DFT results

| Formula | Space group | Functional | Remark | Mixing energy relative to SnTaO$_3$ and GeTaO$_3$ in the C2 structure [meV per atom] |
|---|---|---|---|---|
| GeO$_6$SnTa$_2$ | C2, No. 5 | HSE06 | doubtful: it includes the strain energy of another functional's geometry | -6.591 |